Computed values

ordered Mg0.4Cd0.4Hg0.2S (Cm, no. 8) | OFR2 | calculated E_g (direct) 1.410 eV
Rb3KAg2P2 (Pm), neutral K-on-Rb antisite (site 1 of 3), 32-atom cell | hybrid DFT (HSE06) | calculated maximum gap around the Fermi energy 1.836 eV | calculated HOMO-LUMO gap 1.836 eV
TiWB2 (titanium tungsten boride) (Pmc2_1, no. 26), (010) slab, 9.0 Å thick film | MS-PBEl | work function 4.35 eV
ScIn2AlN4 (P2/m), Ge substituting for Al, 1 in 4 | DFT (r2SCAN) | lattice parameter a 5.509 angstrom | unit-cell parameter b 3.190 angstrom | lattice parameter c 5.526 angstrom | average bond length at the dopant site (6 nearest neighbors) 2.206 angstrom | atomic volume change ΔΩ/Ω_0 1.504 %
Sr4SbTe3 (Pm-3m), Pb substituting for Sb, 1 in 4 | DFT (r2SCAN) | N(E) within ~0.4 eV of E_F 0.472 states/eV per atom
MgTa2Se4 (magnesium tantalum selenide) (Pnnm, no. 58) | MS2 | calculated VBM–CBM gap 0.50 eV
Ti3CrC4 (titanium chromium carbide) (R-3m, no. 166), Sc substitutional on Ti (ScTi) (site 2 of 2), 1-in-12 replacement | hybrid DFT (HSE06) | N(E) within ~0.4 eV of E_F 0.177 states/eV per atom | degree of spin polarisation around E_F 48.44 % | M_tot per cell 7.082 μB | largest local magnetic moment (spin contribution) 2.170 μB
Au12Ag3Zn intermetallic (P4/mmm, no. 123), neutral Au vacancy defect (VAu) (site 1 of 5), 32-atom simulation cell | DFT (r2SCAN) | N(E) within ~0.4 eV of E_F 0.280 states/eV per atom
La2Ir4GaAs3 (P-4m2), neutral Ir-on-La antisite, 30-atom cell | hybrid DFT (HSE06) | N(E) within ~0.4 eV of E_F 0.369 states/eV per atom
ZnAl2Te4 (zinc aluminum telluride) (P-42m, no. 111), Ni substitutional on Al (NiAl), 1-in-8 replacement | DFT (r2SCAN) | M_tot per cell 3 μB | largest local magnetic moment (spin contribution) 1.307 μB
gamma′-Ni3Al (Pm-3m), Au substituting for Al, 1 in 8 | DFT (r2SCAN) | substitution energy E_sub 2.69 eV
Nb2IrCo3 intermetallic (P6_3/mmc, no. 194), (10-10) slab, 4.1 Å thick film | hybrid DFT (HSE06) | N(E) within ~0.2 eV of E_F 0.666 states/eV per atom
HfNbSnS6 (P312), sheet, 1 layer | PBEsol+DMFT | largest persistent d-electron local moment in the paramagnet 0.158 μB | maximum instantaneous local moment of a d shell 1.649 μB | ratio of the quasiparticle effective mass to the band mass 1.096
Y6AuAg5 intermetallic (P2/m, no. 10), Ca substitutional on Y (CaY) (14-fold site), 1-in-12 replacement | DFT (r2SCAN) | substitution energy E_sub 0.13 eV
Mg4PdAg2 intermetallic (R-3m, no. 166), neutral Mg-on-Pd antisite (MgPd), relative to the pure elements, supercell of 28 atoms | optB88-vdW (remark: doubtful: it includes the strain energy of another functional's geometry) | energy of formation 1.56 eV
ScRu4Sn3 (I4/mmm) | PET-OMat-S (machine-learned potential) | lowest optical phonon frequency at Γ (imaginary shown as negative) 119.1 cm⁻¹
C3NSi2Ti8 (Cm, no. 8) | DFT (r2SCAN) | volumetric mass density 4.630 g/cm³ | average nearest-neighbor distance 2.171 angstrom | lattice parameter a 10.33 angstrom | unit-cell parameter b 3.134 angstrom | lattice parameter c 10.84 angstrom | lattice parameter β (conventional cell) 90.09 deg
TaV2Fe3 intermetallic (P4/mmm, no. 123) | DFT (PBEsol) | bulk modulus 256 GPa
ordered In0.25Ga0.75Te0.25Se0.75 (P1, no. 1), neutral Ga vacancy defect (VGa) (site 5 of 6), 32-atom simulation cell | r2SCAN+D3(BJ) | average nearest-neighbor outward relaxation at the defect site -0.251 angstrom | maximum host-atom displacement 1.166 angstrom
rock-salt InP, Ir substitutional on In (IrIn), 6.25% Ir substitution | DFT (r2SCAN) | lattice parameter a 5.477 angstrom | average bond length at the dopant site (6 nearest neighbors) 2.422 angstrom | atomic volume change ΔΩ/Ω_0 -0.961 %
Mn5Si3-type Si3Y5, As substitutional on Si (AsSi), 1-in-12 replacement | PET-MAD-S 1.6 (machine-learned potential) | substitution energy E_sub -1.43 eV
FePd5 intermetallic (Cmmm, no. 65), (010) slab, 5.7 Å thick film | hybrid DFT (HSE06) | N(E) within ~0.2 eV of E_F 0.324 states/eV per atom | degree of spin polarisation around E_F -43.24 % | largest local magnetic moment (spin contribution) 3.851 μB
Ti2ZnSn intermetallic (I4/mmm, no. 139), (100) slab, 8.0 Å thick film | DFT (r2SCAN) | surface energy σ 1.50 J m⁻²
InGaZnO4 (indium gallium zinc oxide) (R3m, no. 160), Cd substitutional on In (CdIn), 1-in-4 replacement | AM05 (remark: doubtful: it includes the strain energy of another functional's geometry) | substitution energy E_sub 2.75 eV
NiCl2 (P63mc), sheet, 2 layers | rVV10 | electron effective mass 1.25 m_0
Hf2Pt2S3Se5 (Cm), sheet, 2 layers | DFT-LDA (remark: doubtful) | electron affinity 5.18 eV
CrPdAg2 intermetallic (P4/mmm, no. 123) | DFT (r2SCAN) | shear sound speed (polycrystalline) 2.130 km/s | θ_D from the mean sound velocity 281.1 K
wurtzite MnTe (P6_3mc, no. 186), (11-20) slab, 4.4 Å thick film | DFT (PBEsol) (remark: not the ground state) | surface energy σ 0.34 J m⁻²
ordered GeSe0.5Te0.5 (Pmc2_1, no. 26), two-dimensional crystal, N = 2 layers | hybrid DFT (HSE06) (remark: doubtful: the cells may differ in a second way, such as a distortion that only some of them made, so their differences needn't come from the stated change) | electron affinity 3.54 eV
As4Ga3In3P2 (P3m1, no. 156), neutral P-on-Ga antisite (PGa) (site 3 of 3), relative to the pure elements, supercell of 48 atoms | hybrid DFT (HSE06) (remark: doubtful: it includes the strain energy of another functional's geometry) | energy of formation 2.66 eV
Pd7GaAs2 (palladium gallium arsenide) (I4/mmm, no. 139), Si substitutional on Ga (SiGa), 1-in-5 replacement | DFT (PBEsol) | substitution energy E_sub 0.20 eV
orthorhombic BeSiN2 (Pna21), Ti substituting for Si, 1 in 8 | PBEsol+DMFT | largest persistent d-electron local moment in the paramagnet 0.009 μB | maximum instantaneous local moment of a d shell 1.304 μB